DFT results

When IrNiGeSi (space group Pmn21) (+1.5% shear strain between [010] and [001]) is calculated with GGA-PBE, the computed energy gap is 0.00 eV. When rhombohedral IGZO (space group R3m, #160) (uniaxially strained by -2% along [11-20]) is calculated with GGA-PBEsol, the mean atomic volume is 11.6 A^3/atom. We ran GGA-PBEsol on Cs6OBr4 (space group R-3c) (-1.5% biaxial strain in the (10-10) plane) (remark: doubtful) and found that its harmonic mean of the directional hole effective masses is 5.968 m_0. When nitratine (sodium nitrate) (space group R-3c, #167) ((0001) plane strained biaxially by -1%) is calculated with GGA-PBE, the strain energy Es is 0.703 meV atom⁻¹ and the mean biaxial stress (tension positive) is -0.608 GPa. When a two-dimensional (2D) nanosheet of antimony telluride is calculated with SCAN, the harmonic mean of the directional hole effective masses is 0.521 m_0. We ran GGA-PBEsol on hexagonal CdCo6Ge6 (space group P6/mmm, #191) and found that its mean atomic volume is 12.9 A^3/atom. When rock-salt niobium carbide (space group Fm-3m, #225) is calculated with LDA, the mean density of states in a window of roughly ±0.2 eV centred on EF is 0.357 states/eV per atom and the mean Fermi velocity ⟨vF⟩ is 8.242 10⁵ m/s. We ran B3LYP on trigonal lanthanum yttrium oxide (space group P3m1, #156) ((11-20) plane strained biaxially by -1.2%) and found that its computed energy gap is 5.92 eV. When cubic EuSn3 (space group Pm-3m, #221) is calculated with GGA-PBEsol (remark: not the ground state), the crystal density is 8.215 g cm⁻³, the mean nearest-neighbour (NN) spacing is 3.311 Å, the cell parameter a is 4.683 Å and the average Eu-site bond length (12 nearest neighbors) is 3.311 Å. When tetragonal Hg2SeS (space group P-4m2, #115) is calculated with Stillinger-Weber (force field), the incompressibility is 59 GPa. We ran GGA-PBE on monoclinic SrZrCo4Ge4 (space group C2/m, #12) ((010) plane strained biaxially by +2.25%) and found that its mean density of states in a window of roughly ±0.2 eV centred on EF is 0.638 states/eV per atom. We ran PBE+D3(BJ) on rhombohedral Sb2SSeTe (space group R3m, #160) and found that its incompressibility is 41 GPa. We ran LDA on wurtzite gallium arsenide (space group P6_3mc, #186) (uniaxially strained by -0.75% along [11-20]) and found that its min. optical phonon freq. at Γ (imag. as negative) is 53.56 cm^-1. When orthorhombic HfTiNi2Sn2 (space group Pmn2_1, #31) ((100) plane strained biaxially by +4.5%) is calculated with GGA-PBE, the strain energy Es is 48.99 meV atom⁻¹ and the mean biaxial stress (tension positive) is 8.748 GPa. When orthorhombic hafnium silicate (space group Cmmm, #65) is calculated with GGA-PBE, the computed direct gap Eg,dir is 1.860 eV. We ran HSE06 on monoclinic TaNb2VO10 (space group Pm, #6) and found that its computed energy gap is 2.82 eV.